Calculated properties

1. reaction Rh(CH2CHCH2)(CO)2* → Rh(CH2CHCH2)(CO)* + CO* on Si-terminated MnP-type RhSi(011) (axes b < a < c) precovered with 7.6 I per nm², 1.58 nm² cell: rev-vdW-DF2 (remark: this method missed its lab check on clean surfaces' barriers; an adsorbed state may be short-lived) energy barrier for the surface reaction from the adsorbed initial state 1.12 eV
2. single Pd adatom at a close-packed step on the Ta(110) surface: transition-state theory on PBEsol (remark: the same calculation in r2SCAN+rVV10 missed its lab check on barriers) single-path hop rate of a step-attached adatom along the step foot at 25 °C 4800 s⁻¹, single-path hop rate of a step-attached adatom along the step foot at 100 °C 260000 s⁻¹, single-path hop rate of a step-attached adatom along the step foot at 250 °C 2.5e+07 s⁻¹, single-path hop rate of a step-attached adatom along the step foot at 400 °C 3.1e+08 s⁻¹
3. a Si vacancy near the interface of HfO2/SiO2 on Si(110), 2.7 Å into the Si from interface 4, the lower (110) face of Si against SiO2, at a site bonded to 4 Si, Fermi level at the VBM of Si, against Si: HSE06 (remark: one site in one model; not checked against measurements) ΔE_f, charge state -1 3.87 eV, ΔE_f, charge state -2 4.96 eV
4. chd adsorbed on Ir(111) precovered with 1.9 (MeCp) per nm², 1.61 nm² cell, chd: 1,3-cyclohexadiene: optB88-vdW//rev-vdW-DF2 (remark: the same calculation in rev-vdW-DF2 missed its lab check on clean surfaces) adsorption energy (negative values indicate binding) -2.12 eV
5. diamond (C), (V_C + Al_C) complex, charge -1, spin 1, about D3d symmetry, nucleus: C with 4 C at 1.54 to 1.55 Å, 2.46 Å from the atom with the most spin, mean of 6 alike: r2SCAN on HSE06 geometries (remark: in a test radical the isotropic part was over 25% off the all-electron value) isotropic ¹³C hyperfine coupling constant 5.67 MHz, anisotropic ¹³C HFC A_aniso (A∥ = A_iso + 2A_aniso) 1.15 MHz
6. gas-phase dissociation NbCl4(OtBu) → NbCl4 + OtBu: r2SCAN-D4//ωB97X-D3(BJ) (remark: not checked against measurements) dissociation energy at 0 K 3.47 eV
7. amorphous In-Zn oxide (In:Zn = 1:2), mean spectrum of 8 random O atoms, defect-free, quenched sample 6, 1 eV broadening, energy scale calibrated to ZnO's measured peak: r2SCAN with half a core hole (remark: such values missed their lab check; a learned potential made the glass) oxygen K-edge photoabsorption onset (defined by σ reaching 0.25 Mb) 531.47 eV, E_centroid (O K-edge XAS, 528–548 eV) 538.57 eV, position of the only O K-edge absorption peak 538.0 eV
8. clean p(2×2)-reconstructed Si(100) surface with asymmetric dimers, band of the Hf-N stretch of N bonded to two C and Hf (mixed with the rock of CH3 bonded to N; symmetric N-C stretch of CH3 bonded to N; the higher in wavenumber of 2 such; one mode per cell) at the reacting site after the step HfCp(NMe2)3 → Hf(C5H5)(NMe2)2* + NMe2*, 1.2 nm² cell: r2SCAN+rVV10 (remark: the product may have lower forms) harmonic vibrational wavenumber ν̃ 542 1/cm, harmonic frequency with H replaced by D 475 1/cm
9. CH3CH2OH(ads) → CH2CH2OH(ads) + H(ads) on Mo(110) at a PhEt precoverage of 1.7 nm⁻², 1.75 nm² cell, PhEt: ethylbenzene: RPBE//rev-vdW-DF2 (remark: the search may have missed a lower arrangement of the layer; any barrier to entering the layer is left out) TS energy vs. gas-phase reactant 1.18 eV
10. SiO2 film on (11-20)-oriented 4H-SiC, Si atom (bonded to 3 O at 1.61 to 1.72 Å and 1 C at 1.79 Å; 3.0 Å from the defect's centre; 0.4 Å into the amorphous SiO2 from the interface) at Si on C's site (charge +2; 2.6 Å into the 4H-SiC from the interface) in a stack: PBEsol ΔSCF on HSE06 geometries (remark: atoms' shifts narrowly missed their lab check; one small model of the interface; includes a wider rearrangement of the stack; atoms move off their sites; the frozen core made Si's shifts 12% too large in test molecules; includes this model's interface dipole) final-state contribution to the Si 2p core-level shift relative to the mean line inside defect-free 4H-SiC 0.52 eV
11. non-crystalline La2Si2O7, one Ar atom, at one cell's lowest site, centred 2.22 Å from the nearest atom of the undisturbed glass, closest contact Ar to O 2.84 Å: PBE0-D3(BJ) on r2SCAN+rVV10 geometries (remark: not checked against measurements; a learned potential made the glass; bonds of the glass change) binding energy of the dissolved species in the host (free gas as zero, negative if bound) 0.54 eV
12. surface reaction cyclo[CCHCHCHCH]* -> cyclo[CCCHCHCH]* + H* on the (131) face of C54 TiSi2, Si/Ti-terminated, in the a < b < c setting: RPBE//rev-vdW-DF2 energy barrier for the surface reaction from the adsorbed initial state 1.13 eV
13. Ni36Al54O10 (amorphous), melt-quenched: PBEsol (remark: its elements have begun to separate, so it may depend on the cell's size; a learned potential made the glass) typical distance from each O atom to its closest O neighbor 2.60 Å, typical distance from O to its nearest Ni neighbor 3.23 Å, typical distance from O to its nearest Al neighbor 1.78 Å, typical distance from each Ni atom to its closest Ni neighbor 2.51 Å, typical distance from Ni to its nearest Al neighbor 2.34 Å, typical distance from each Al atom to its closest Al neighbor 2.67 Å
14. the third intermediate in the aqueous oxidation of the Al-As bond of AlCl2(H2O)-AsH2 (a cluster model of AlAs) by H2O2, 3 further explicit waters, etchant at 1 mol/L, multistep oxidation; at this point: with the bond whole and a new group other than water on the metal: B3LYP-D4/C-PCM Al-As bond distance (bond to the leaving group) 2.763 Å
15. Ni2Al3 (P-3m1, no. 164), In_Ni: r2SCAN net Bader charge of indium -1.33 e, local magnetic moment on In 0 μ_B, relaxation volume 15.6 Å3, d_min(In-Al) 2.55 Å, d_min(In-Ni) 2.72 Å
16. antipolar orthorhombic (Pbca) HfO2 with Ca on 6.25% of the cation sites and compensating vacancies on 3.12% of the O sites, clamped to the polar phase's (001) plane at -2% biaxial strain, in its own lowest orientation, one quasi-random Hf30Ca2O62 cell: r2SCAN+rVV10 mean net Bader charge of Ca 1.59 e, mean net Bader charge of Hf 2.72 e, mean net Bader charge of O -1.37 e
17. polar orthorhombic ZrO2 (space group Pca2₁), clamped to the polar phase's (101) plane at +3% biaxial strain, in its own lowest orientation: r2SCAN+rVV10 effective coordination number of Zr 6.5, average bond length of Zr 2.155 Å, effective coordination number of O 3.3, average bond length of O 2.157 Å
18. cubic GaAs, (V_As + N_As) complex, net spin 0 μB at charge +3 and 1 μB at charge +2: HISS (remark: one charge is never the lowest (negative U); such values missed their lab check) free-to-bound emission linewidth at 0 K (electron capture in charge state +3) 0.12 eV
19. isolated slab with 6 metal-atom layers built from bulk P21/c ZrO2 in the (001) orientation, 2×1 cell, bare, doped with 1 Be for Zr and 1 O vacancy per 54 Å² cell, dopants in the middle layers: r2SCAN+rVV10 (remark: not checked against measurements; the doped film is only metastable) Be solution energy with wurtzite BeO as the Be source and monoclinic ZrO2 as the sink 2.505 eV per Be, doping-induced change in vacuum-level offset (absolute value) 0.27 eV
20. O-vacancy defect near the interface of an amorphous Hf0.5Zr0.5O2 film on amorphous SiO2, 0.8 Å into the amorphous SiO2 from interface 1, total charge +1, reaction: H in the O vacancy → the vacancy + H on a nearby anion: HSE06 + transition-state theory with a kT/h prefactor (remark: one path at one site in one model; not checked against measurements) log10 k_f (k_f in s⁻¹, ZPE-corrected) at 125 °C 0.3, log10 k_f (k_f in s⁻¹, ZPE-corrected) at 400 °C 5.7, log10 of the ZPE-corrected reverse rate constant in s⁻¹ at 125 °C -7.8, log10 of the ZPE-corrected reverse rate constant in s⁻¹ at 400 °C 0.9
21. second intermediate in the aqueous cleavage of the Si-O bond of Si(OH)3-OGe(OH)3 (a cluster model of SiGe's oxide) by H3PO4 with H3O⁺, 3 further explicit waters, etchant at 1 mol/L, its parts already together, associative path; at this point: adduct: B3LYP-D4/C-PCM Si-O bond distance (bond to the leaving group) 1.994 Å
22. gaseous Mo(C4H6)(CO), name: (butadiene)(carbonyl)molybdenum: G0W0@ωB97X-D3(BJ)//ωB97X-D3(BJ) (remark: not checked against measurements) IE of occupied level 1, numbered from the top with degenerate levels merged 6.8 eV, IE of occupied level 2, numbered from the top with degenerate levels merged 7.1 eV, IE of occupied level 3, numbered from the top with degenerate levels merged 8.4 eV, IE of occupied level 4, numbered from the top with degenerate levels merged 9.9 eV, IE of occupied level 5, numbered from the top with degenerate levels merged 11.4 eV, IE of occupied level 6, numbered from the top with degenerate levels merged 12.9 eV
23. H2 adsorbed on Al-terminated Al3Ta(110) precovered with 8.6 Cl per nm², 1.4 nm² cell: rev-vdW-DF2 (remark: this method missed its lab check on clean surfaces; the surface itself rearranges; the layer has a lower arrangement that the search missed; may include a further rebuilding of the surface) adsorption energy (negative values indicate binding) -0.07 eV, change in adsorption energy relative to the clean surface (positive = weaker binding) -0.01 eV
24. amorphous indium gallium zinc oxide with an atomic ratio of In:Ga:Zn = 5:1:6, O atom (bonded to 2 In and 1 Zn; 2.72 Å from the defect) at an O vacancy holding one H (charge +1; as H on metal; the missing O was bonded to 2 In and 2 Zn; nearest metals Zn at 1.7 Å, In at 2.0 Å, In at 2.6 Å, Zn at 2.8 Å and Zn at 3.0 Å): HSE06 on r2SCAN geometries (remark: such values missed their lab check; a learned potential made the glass) C_Q (e²qQ/h) of ¹⁷O 4.56 MHz
25. gas-phase abstraction Rh(MeCp)(chd) + OH → Rh(cyclo[C(CH2)CHCHCHCH])(chd) + H2O, chd: 1,3-cyclohexadiene: ωB97M-V on a saddle from the learned potential OrbMol-v2 (remark: not checked against measurements; DFT didn't confirm this saddle) relative electronic energy of the doublet TS (separated reactants = 0) 8.4 kJ mol⁻¹
26. ferroelectric orthorhombic HfO2, (Zr_Hf + C_O) complex, charge +1, spin 1/2, on the O site with 4 Hf at a mean 2.18 Å, about C1 symmetry, nucleus: O with 3 Hf at 2.04 to 2.15 Å, 2.72 Å from the atom with the most spin: HSE06 (remark: the electron may be partly the host's own) principal component of A(¹⁷O) with the smallest absolute value -4.86 MHz, oxygen-17 hyperfine interaction tensor eigenvalue with the middle absolute value -4.97 MHz, ¹⁷O HFC principal value A_ii (greatest in magnitude) -21.2 MHz, core-polarization contribution to the ¹⁷O isotropic hyperfine coupling constant 4.19 MHz
27. substitutional As on the Ga site near the interface of In0.5Ga0.5As grown pseudomorphically on InP(001), 8.1 Å into the In0.5Ga0.5As from interface 1, at a site bonded to 4 As: HSE06 (remark: one site in one model; this method missed its lab check) E(+2/+1) − E_V, with E_V of In0.5Ga0.5As 0.17 eV, trap depth below the In0.5Ga0.5As conduction band edge, +2/+1 transition 0.34 eV, E(+2/+1) − E_V, with E_V of InP 0.64 eV, trap depth below the InP conduction band edge, +2/+1 transition 0.68 eV, E(+1/0) − E_V, with E_V of In0.5Ga0.5As 0.46 eV, trap depth below the In0.5Ga0.5As conduction band edge, +1/0 transition 0.06 eV
28. gaseous TiCp, name: (cyclopentadienyl)titanium: binary-encounter-Bethe (BEB) theory on G0W0 levels//ωB97X-D3(BJ) (remark: not checked against measurements; a ground state's spin is unsure) maximum total electron ionization cross section σ_max 16.9 Å², electron energy at which the ionization cross section peaks 66 eV
29. low quartz SiO2(0001) with 9.7 F per square nanometre, etch step (*O)SiF3 + Cl2(g) → *OCl + SiClF3(g) (Cl2 breaking the last Si-O back bond; once the site has reacted with 1 HF), 1.44 nm² cell: RPBE//r2SCAN+rVV10 (remark: not checked against measurements) ΔE_ads before reaction (negative if bound) 0.13 eV, energy of reaction between the separated reactants and the separated products 1.02 eV, ΔE_rxn (separated reactants → adsorbed products, before desorption) 1.38 eV, E_des of the gaseous product -0.36 eV
30. ordered Hf0.5Zr0.5O2 (Pc, no. 7), (Sr_Hf + Sc_Hf) complex, polar orthorhombic phase, Hf and Zr in alternate (001) planes, charge 0, spin 1/2, about C1 symmetry, nucleus: Hf with 7 O at 2.02 to 2.24 Å, 2.1 Å from the atom with the most spin: r2SCAN on HSE06 geometries (remark: a lower, rearranged state exists; the isotropic part lacks core polarization) isotropic component of the ¹⁷⁷Hf hyperfine tensor -22.8 MHz, ¹⁷⁷Hf dipolar HFC A_dip (A∥ = A_iso + 2A_dip) -0.79 MHz
31. zinc-blende GaSb (F-43m), Er on Ga's site, neutral, Er relaxed off the site, like an interstitial beside a vacancy, 1e20 defects/cm³: PBEsol (partly with r2SCAN force constants) + T-matrix and Boltzmann transport (remark: the same calculation in r2SCAN missed its lab check; from a small supercell, whose images affect the defect strongly; the host's gap nearly or wholly closes in this functional) average phonon-defect scattering rate at 0.5 THz due to the mass difference only 0.051 ns⁻¹, average phonon-defect scattering rate at 1 THz due to the mass difference only 2.6 ns⁻¹, average phonon-defect scattering rate at 1.5 THz due to the mass difference only 26 ns⁻¹, average phonon-defect scattering rate at 2 THz due to the mass difference only 14 ns⁻¹, average phonon-defect scattering rate at 3 THz due to the mass difference only 3.8 ns⁻¹
32. Si2Cl6 on Si-terminated PtSi(011) (cell axes b < a < c) pre-covered with 15.8 Si/nm², 1.58 nm² cell: rev-vdW-DF2 (remark: the search may have missed a lower arrangement of the layer) q_ads (Bader) -0.09 e, ΔΦ_ads -0.04 eV, harmonic ν_max of the adsorbate 578 1/cm